First-principles data

formula; case; theory; remark; result
neutral In–O bond hydrolysis in InCl2(H2O)–OIn(OH)2(H2O) (In2O3 cluster model) in water; 3 further explicit waters, in pure water, hydrolysis; PBE0-D3(BJ)/SMD//B3LYP-D4; "this method missed its lab check; includes the metal's uptake of water; the metal may hold too few waters; forms with a further bridge, which can be much lower, were left out"; "Gibbs energy change ΔG for forming the prereaction complex from the separated reactants at 25 °C -38.5 kJ mol⁻¹; free energy barrier to In–O bond breaking measured from the isolated reactants at 25 °C 1.2 kJ mol⁻¹; G_rel of the product complex (25 °C, reference: infinitely separated reactants) -15.2 kJ mol⁻¹"
attack of HF(aq) that breaks the Si–N bond of Si(OH)3-NHSiH3 (a cluster representing silicon nitride); no further explicit waters, etchant at 1 mol/L, associative path; LC-ωPBE-D3(BJ)/SMD//B3LYP-D4; this method missed its lab check; "Gibbs energy change ΔG for forming the prereaction complex from the separated reactants at 25 °C 5.1 kJ mol⁻¹; ΔG_TS1 referenced to the separate reactants (Si–F bond making and H transfer, T = 25 °C) 49.3 kJ mol⁻¹; free energy of the adduct intermediate relative to the isolated reactants at 25 °C -40.3 kJ mol⁻¹; Gibbs energy at 25 °C of the second transition state, where the silicon–nitrogen bond breaks, referenced to infinitely separated reactants -24.1 kJ mol⁻¹; G_rel of the product complex (25 °C, reference: infinitely separated reactants) -55.0 kJ mol⁻¹"
aqueous cleavage of the Si-N bond of Si(SiH3)3-NHSiH3 (a cluster model of silicon-rich nitride) by HF with H3O⁺; 3 further explicit waters, etchant at 1 mol/L, its parts already together, associative path; ωB97M-V/SMD//B3LYP-D4; this method missed its lab check; "Gibbs energy change ΔG for forming the prereaction complex from the separated reactants at 25 °C 11.8 kJ mol⁻¹; Gibbs free energy of the first transition state (Si-F bond formation and 2 H transfers) relative to the separated reactants at 25 °C 12.7 kJ mol⁻¹; free energy of the adduct intermediate relative to the isolated reactants at 25 °C -5.6 kJ mol⁻¹; G_rel of the product complex (25 °C, reference: infinitely separated reactants) -44.5 kJ mol⁻¹"
splitting of the Si–Si linkage in Si(SiH3)2(OH)-SiH3 (a molecular model of silicon) by the combined action of two HF in water; 3 further explicit waters, etchant at 1 mol/L, its parts already together, associative path; ωB97M-V/C-PCM//B3LYP-D4; this method missed its lab check; Gibbs energy change ΔG for forming the prereaction complex from the separated reactants at 25 °C 35.2 kJ mol⁻¹
aqueous cleavage of the Ge-Si bond of Ge(OH)2-Si on an edge of a ten-atom cage cut from silicon and capped with H, as on a (100) face, with Si elsewhere (a cluster model of SiGe) by OH⁻; 3 further explicit waters, etchant at 1 mol/L, associative path; ωB97M-V/SMD//B3LYP-D4; this method missed its lab check; "Gibbs energy change ΔG for forming the prereaction complex from the separated reactants at 25 °C 0.1 kJ mol⁻¹; activation free energy from the separated reactants to the first transition state (Ge–O bond formation) at 25 °C 32.2 kJ mol⁻¹; relative Gibbs energy of intermediate 1 (adduct, 25 °C, separated reactants = 0) 19.8 kJ mol⁻¹; relative Gibbs energy ΔG of INT2 (bond cleaved, incoming group bound to the central atom, 25 °C, separated reactants as zero) 37.3 kJ mol⁻¹; Gibbs free energy of TS3 (H transfer) relative to the separated reactants at 25 °C 66.3 kJ mol⁻¹; G_rel of the product complex (25 °C, reference: infinitely separated reactants) -1.8 kJ mol⁻¹"
oxidation of the Si–Si bond in the silicon cluster model SiH(SiH3)2-SiH3 by HO2⁻ in aqueous solution; no further explicit waters, etchant at 1 mol/L, multistep oxidation; LC-ωPBE-D3(BJ)/SMD//B3LYP-D4; "this method missed its lab check; with so few waters the separated reactants lie too high, so the etchant seems too reactive"; "Gibbs energy change ΔG for forming the prereaction complex from the separated reactants at 25 °C 25.5 kJ mol⁻¹; free energy of the adduct intermediate relative to the isolated reactants at 25 °C 5.0 kJ mol⁻¹; relative Gibbs energy of TS2 at 25 °C (forming Si–O, breaking Si–Si and O–O, separated reactants = 0) 42.5 kJ mol⁻¹; G_rel of the product complex (25 °C, reference: infinitely separated reactants) -486.0 kJ mol⁻¹"
cleavage of the Sc–O bond by HF in water for the Sc(OH)F(H2O)-OSc(OH)2(H2O) cluster model of Sc2O3; 3 further explicit waters, etchant at 1 mol/L, a path on which the metal first binds the new group; ωB97M-V/C-PCM//B3LYP-D4; "this method missed its lab check; includes the metal's uptake of water; the metal may hold too few waters; forms with a further bridge, which can be much lower, were left out"; "Gibbs energy change ΔG for forming the prereaction complex from the separated reactants at 25 °C -117.8 kJ mol⁻¹; activation free energy from the separated reactants to the first transition state (Sc–F bond formation) at 25 °C -98.0 kJ mol⁻¹; ΔG(INT) relative to isolated reactants (bond unbroken, new metal-bound group other than H₂O, T = 25 °C) -169.9 kJ mol⁻¹; Gibbs energy at 25 °C of the second transition state, where the scandium–oxygen bond breaks, referenced to infinitely separated reactants -116.5 kJ mol⁻¹; G_rel of the product complex (25 °C, reference: infinitely separated reactants) -137.0 kJ mol⁻¹"
aqueous reaction Si(NHSiH3)(OH)2-NHSiH3 + H2PO4⁻ (Si–N scission, SiN_x cluster model); 3 further explicit waters, etchant at 1 mol/L, associative path; LC-ωPBE-D3(BJ)/SMD//B3LYP-D4; this method missed its lab check; "Gibbs energy change ΔG for forming the prereaction complex from the separated reactants at 25 °C 6.3 kJ mol⁻¹; activation free energy from the separated reactants to the first transition state (Si–O bond formation) at 25 °C 53.5 kJ mol⁻¹; free energy of the adduct intermediate relative to the isolated reactants at 25 °C -3.3 kJ mol⁻¹; Gibbs energy at 25 °C of the second transition state, where the silicon–nitrogen bond breaks, referenced to infinitely separated reactants 5.2 kJ mol⁻¹; G_rel of the product complex (25 °C, reference: infinitely separated reactants) -32.6 kJ mol⁻¹"
aqueous cleavage of the Si-Si bond of SiH(OH)-SiH2 in the ring SiH(OH)(SiH2)5 (a cluster model of amorphous silicon) by F⁻; 3 further explicit waters, etchant at 1 mol/L, associative path; r²SCAN-D4/SMD//B3LYP-D4; this method missed its lab check; "Gibbs energy change ΔG for forming the prereaction complex from the separated reactants at 25 °C 10.9 kJ mol⁻¹; activation free energy from the separated reactants to the first transition state (Si–F bond formation) at 25 °C 38.5 kJ mol⁻¹; relative Gibbs energy of intermediate 1 (adduct, 25 °C, separated reactants = 0) 34.5 kJ mol⁻¹; relative Gibbs energy ΔG of INT2 (bond cleaved, incoming group bound to the central atom, 25 °C, separated reactants as zero) 34.4 kJ mol⁻¹; Gibbs free energy of TS3 (H transfer) relative to the separated reactants at 25 °C 29.6 kJ mol⁻¹; G_rel of the product complex (25 °C, reference: infinitely separated reactants) -52.7 kJ mol⁻¹"
aqueous cleavage of the Si-B bond of SiH2(OH)-BH3⁻ (a cluster model of boron-doped silicon) by HF with H3O⁺; 3 further explicit waters, etchant at 1 mol/L, its parts already together, direct path with no adduct; ωB97M-V/SMD//B3LYP-D4; this method missed its lab check; "Gibbs energy change ΔG for forming the prereaction complex from the separated reactants at 25 °C 6.6 kJ mol⁻¹; ΔG(TS1) vs. separated reactants (H transfer, 25 °C) 65.2 kJ mol⁻¹; Gibbs free energy of the intermediate (bond intact) relative to the separated reactants at 25 °C -11.4 kJ mol⁻¹; Gibbs energy of the second transition state relative to the separated reactants (Si-F forms, Si-B breaks and 2 H transfers, 25 °C) -5.2 kJ/mol; G_rel of the product complex (25 °C, reference: infinitely separated reactants) -102.0 kJ mol⁻¹"
Ge–H bond oxidation by peracetic acid (PAA) in water for the Ge(GeH3)(SiH3)2-H cluster model of SiGe; 3 further explicit waters, etchant at 1 mol/L, one-step oxidation; ωB97M-V/C-PCM//B3LYP-D4; this method missed its lab check; "Gibbs energy change ΔG for forming the prereaction complex from the separated reactants at 25 °C 36.6 kJ mol⁻¹; G_rel of the product complex (25 °C, reference: infinitely separated reactants) -322.5 kJ mol⁻¹"
neutral Si–O bond hydrolysis in Si(OH)F2–OSiH3 (SiO2 cluster model) in water; no further explicit waters, etchant at 1 mol/L, associative path; ωB97M-V/C-PCM//B3LYP-D4; this method missed its lab check; "Gibbs energy change ΔG for forming the prereaction complex from the separated reactants at 25 °C 3.4 kJ mol⁻¹; activation free energy from the separated reactants to the first transition state (Si–O bond formation) at 25 °C 30.6 kJ mol⁻¹; free energy of the adduct intermediate relative to the isolated reactants at 25 °C 31.6 kJ mol⁻¹; Gibbs energy of the Si–O cleavage/H-transfer transition state TS2 at 25 °C relative to the reactants at infinite separation 121.3 kJ mol⁻¹; G_rel of the product complex (25 °C, reference: infinitely separated reactants) 20.9 kJ mol⁻¹"